Crystal  Space group  Case  Theory  Remark  Result
the reaction CNC(CH3)NCHO* → CHNC(CH3)NC* + O* on Ir(111)  -  -  r2SCAN+rVV10//rev-vdW-DF2  not checked against measurements  ΔEr (each adsorbed species calculated separately) 0.20 eV
underdense amorphous InGaZnO4 of density 4.75 g/cm³  -  O atom (neighbours Ga at 1.84 Å (which has 4 O), In at 2.09 Å (4 O), In at 2.14 Å (5 O); 2.75 Å from the defect) at an O vacancy (charge +2; the missing O was bonded to 2 In and 1 Ga; nearest metals In at 2.1 Å, In at 2.3 Å, Ga at 2.7 Å, Ga at 3.3 Å and Ga at 3.9 Å)  r²SCAN  not checked against measurements; a learned potential made the glass; without the cell's charged background, about 0.2 eV higher per unit of positive charge; with the core hole its sign may differ  O 1s binding energy shift in the initial-state approximation, relative to the O mean in the pristine film 0.25 eV; initial-state chemical shift of the O 1s XPS binding energy from the same atom's defect-free value 0.41 eV
molecule of O2 occupying an interstice in an amorphous oxide of In and Zn in the atomic ratio 1:1  -  adjacent to a void, where the charge 0 state is a triplet O2 molecule with no metal bound to either O  DD-PBE0  a learned potential made the glass; not checked against measurements, and a related check on crystals missed; one site in one model  defect correlation energy U_eff 2.12 eV
alpha-Al2O3  R-3c, rhombohedral  Fe on the Al site (Fe_{Al}), charge 0, spin 5/2, about C3 symmetry, nucleus: O with 3 Al at 1.84 to 1.97 Å and 1 Fe at 1.92 Å, 1.92 Å from the atom with the most spin, mean of 3 alike  r2SCAN on HSE06 geometries  -  ¹⁷O quadrupolar coupling constant CQ 2.03 MHz; net unpaired spin inside the atomic Voronoi polyhedron 0.148 electrons
w-Al0.83Sc0.17N:Lu with Lu at 16.7% of cation sites  -  relaxed lattice parameters and positions (zero stress), one Al32Sc8Lu8N48 SQS, no configurational averaging  DFT-LDA  the same calculation in r2SCAN+rVV10 missed its lab check  ε∞ perpendicular to c 5.41; ε∞ (E ∥ c) 5.65
the reaction AlBr2Cl* → AlBr2* + Cl* on Al-terminated Al3Ta(110)  -  -  r2SCAN+rVV10//rev-vdW-DF2  this method puts whole depositions too far uphill  ΔEr (each adsorbed species calculated separately) 0.48 eV
5-cation-layer free-standing R3 HfO2(111) slab  -  indexed on a 5.1 × 5.1 × 5.1 Å cell, in-plane lattice relaxed, with areas as cut, bare, faces named by its polarization as cut  LDA on r2SCAN+rVV10 geometries  not checked against measurements; the film left that phase as it relaxed, and what it became depends on the search  slab energy in excess of the bulk crystal divided by the total area of both surfaces 1.134 J/m^2; total energy relative to the bulk m-phase (P21/c) 494.7 meV per cation; E_vac at the face with positive polarisation charge referenced to E_vac at the face with negative polarisation charge -2.18 eV
bare (111) face of platinum  -  reaction HfCl4 → HfCl3* + Cl* at a full inhibitor layer of bis(dimethylamino)dimethylsilane (bound by SiMe2(NMe2)2 → SiC6H17N2* + ½ H2; 1.2 per nm²), less one molecule per cell,, supercell area 1.67 nm², p_gas = 10 Pa  transition-state theory on r2SCAN+rVV10  not checked against measurements; an unconfirmed saddle; the product can fall back, so it assumes a further step that takes 1 s; with estimated vibrations  log10(r_net / s⁻¹) per site at 150 °C, competing reactions neglected -1.4; log10(r_net / s⁻¹) per site at 250 °C, competing reactions neglected -0.9; log10(r_net / s⁻¹) per site at 350 °C, competing reactions neglected -0.6
amorphous In-Ga-Zn oxide (In:Ga:Zn = 5:1:3)  -  O atom (neighbours Zn at 1.97 Å (which has 4 O), In at 2.13 Å (5 O), In at 2.22 Å (4 O), In at 2.35 Å (6 O); 2.66 Å from the defect) at an O vacancy (charge 0; the missing O was bonded to 3 In and 1 Ga; nearest metals In at 2.0 Å, In at 2.1 Å, In at 2.3 Å, Ga at 2.6 Å and In at 3.5 Å), 1 eV broadening, energy scale calibrated to ZnO's measured peak  r2SCAN with a full core hole  not checked against measurements; a learned potential made the glass; it may ionize in a larger cell  O K-edge XAS peak cross-section (1st of 2 peaks) 0.90 Mb; X-ray absorption cross-section σ at the 2nd of 2 O K-edge peaks 0.90 Mb
Cl:Si(111) surface  -  reaction AsH3(g) + Cl* → AsH2* + HCl(g) (exchange with a surface group; the two bonds swap partners) at a surface Si atom, simulation cell of area 1.15 nm²  transition-state theory on RPBE//r2SCAN+rVV10  not checked against measurements  base-10 logarithm of the forward reaction rate (s⁻¹ per vacant site) for the gaseous reactant at 1 Torr and 400 °C -23.4; base-10 logarithm of the forward reaction rate (s⁻¹ per vacant site) for the gaseous reactant at 1 Torr and 600 °C -17.5; base-10 logarithm of the forward reaction rate (s⁻¹ per vacant site) for the gaseous reactant at 1 Torr and 800 °C -13.8; base-10 logarithm of the forward reaction rate (s⁻¹ per vacant site) for the gaseous reactant at 1 Torr and 1000 °C -11.2
the reaction TiH(CH3)Cl2* → Ti(CH3)Cl2* + H* on Al-terminated Al3Ti(110)  -  -  harmonic transition-state theory on optB88-vdW//rev-vdW-DF2  the same calculation in rev-vdW-DF2 missed its lab check on barriers  lg(k_fwd/s⁻¹) at 200 °C 5.5; lg(k_fwd/s⁻¹) at 300 °C 7.0; lg(k_fwd/s⁻¹) at 400 °C 8.1; log10 kb (s⁻¹ per site, unit coverages) at 300 °C 10.2
In-Ga-O in the amorphous phase (In:Ga at. ratio 3:1)  -  O atom (neighbours In at 2.04 Å (which has 6 O), In at 2.10 Å (6 O), In at 2.11 Å (6 O)), pristine, quenched model 3, 1 eV broadening, energies calibrated against the measured ZnO peak  LAK with a full core hole on r2SCAN geometries  not checked against measurements; a learned potential made the glass  O K-edge XAS peak cross-section (1st of 2 peaks) 0.78 Mb; X-ray absorption cross-section σ at the 2nd of 2 O K-edge peaks 0.65 Mb